First-principles data

DFT-PBEsol gives V4CrCo3 in P4/mmm (+2% biaxial strain in the (001) plane) a volume per atom of 11.9 Å3/atom.

PBEsol+U gives Gd3HfO in P-4m2, #115 a density of electronic states g(E) within roughly 0.4 eV on either side of the Fermi level of 0.904 states/eV per atom and a largest single-site spin moment (m_max) of 6.989 μ_B.

vdW-DF predicts that delafossite CuLaO2 in R-3m, #166 (+3% biaxial strain in the (11-20) plane, other dimensions held) (remark: doubtful) has a m_h* (harmonic average over directions) of 2.352 m₀.

DD-PBE0 gives BaFGaMg2O4 in I4/mcm, #140 a computed energy band gap of 5.80 eV.